Computed values

[r2SCAN with spin-orbit coupling] RhGe3P3 in Cm: spin splitting at the valence edge in r2SCAN = 10 meV, spin splitting at the conduction edge in r2SCAN = 2 meV, Rashba coefficient of the conduction edge in r2SCAN = 0.12 eV Å, share of the conduction edge's spins on one axis in r2SCAN = 96 %, overall share of the conduction edge's spins on one axis in r2SCAN = 68 %
[r2SCAN+D4] C2H3O2Br in P21: net moment = 0.00 μB/atom